crystal	space group	method	density [g/cm3]	energy above the lowest-energy combination of other phases [meV atom⁻¹]
MnSc2GeO6	R3	r2SCAN+U	4.76	52